Calculations on IrO6RbSb in P312, no. 149 (+5.4% shear, axes [11-20] and [0001]) with vdW-DF-C09 yield a density of states within about 0.2 eV of the Fermi level of 0.692 states/eV per atom, a spin polarisation near the Fermi level of 34.18 % and a largest spin moment on one atom of 0.659 μB.
With HSE06 hybrid DFT, we obtain for CrMn2S6Ti in R3, no. 146 (remark: not the ground state) a density of states within about 0.2 eV of the Fermi level of 0.213 states/eV per atom, a spin polarisation near the Fermi level of 100 % and a largest spin moment on one atom of 4.274 μB.
With DFT-LDA, we obtain for MoS3SeV in Pm, no. 6 a density of states within about 0.2 eV of the Fermi level of 0.528 states/eV per atom.
With LAK, we obtain for BrCl5Cs2KW in I4mm, no. 107 a density of states within about 0.2 eV of the Fermi level of 1.362 states/eV per atom.
Calculations on Hf4NbC5 in I4/m with HISS yield a density of states within about 0.2 eV of the Fermi level of 0.131 states/eV per atom.
With r²SCAN+D3(BJ), we obtain for S6TiVZr in Cm, no. 8 a density of states within about 0.2 eV of the Fermi level of 0.205 states/eV per atom, a spin polarisation near the Fermi level of 90.32 % and a largest spin moment on one atom of 1.070 μB.
With r2SCAN meta-GGA, we obtain for AlO3Ti in R-3, no. 148 ((0001) in-plane biaxial strain of +1.5%, no out-of-plane cell relaxation) a density of states within about 0.2 eV of the Fermi level of 0.404 states/eV per atom, a spin polarisation near the Fermi level of 100 %, a largest spin moment on one atom of 0.862 μB and a mean in-plane stress, positive in tension of 8.003 GPa.
Calculations on Ba2CaTaO6 in C2/m with BLYP yield a density of states within about 0.2 eV of the Fermi level of 0.947 states/eV per atom.